Simulation summary

Compound  Case  Theory  Remark  Result
Si on Ga's site with added H near the interface of Al2O3 on GaN(0001)  6.1 Å into the GaN from interface 1, the Ga face, (0001), of GaN against Al2O3  r²SCAN  one site in one model; the passivant doesn't stay bonded at the defect; this method missed its lab check  relaxed N-H bond length, charge +2 1.013 angstrom; harmonic-approximation N-H stretch wavenumber ν̃ at q = +2 3514 cm-1; anharmonic N-H stretch vibration wavenumber, q = +2 3369 cm-1; harmonic N-D stretching-mode wavenumber in the +2 charge state 2568 cm-1; anharmonic N-D LVM wavenumber, q = +2 2489 cm-1
regular Si-Si bond with added NH near the interface of SiO2 on Si0.5Ge0.5(001) strained to Si  1.6 Å into the Si0.5Ge0.5 from interface 1  r²SCAN  one site in one model; this method missed its lab check  relaxed N-H bond length, charge 0 1.015 angstrom; harmonic-approximation N-H stretch wavenumber ν̃ at q = 0 3501 cm-1; anharmonic N-H stretch vibration wavenumber, q = 0 3350 cm-1; harmonic N-D stretching-mode wavenumber in the 0 charge state 2558 cm-1; anharmonic N-D LVM wavenumber, q = 0 2477 cm-1
Ge dangling bond backed by Ge_2O, with added NH<sub>2</sub>, in the interface region of Al<sub>2</sub>O<sub>3</sub> on a Ge(001) substrate  0.8 Å into the Ge from interface 1, the upper (001) face of Ge against Al2O3  r²SCAN  one site in one model; the passivant also bonds to other atoms; this method missed its lab check  relaxed N-H bond length, charge 0 1.016 angstrom; harmonic-approximation N-H stretch wavenumber ν̃ at q = 0 3492 cm-1; anharmonic N-H stretch vibration wavenumber, q = 0 3342 cm-1; harmonic N-D stretching-mode wavenumber in the 0 charge state 2552 cm-1; anharmonic N-D LVM wavenumber, q = 0 2471 cm-1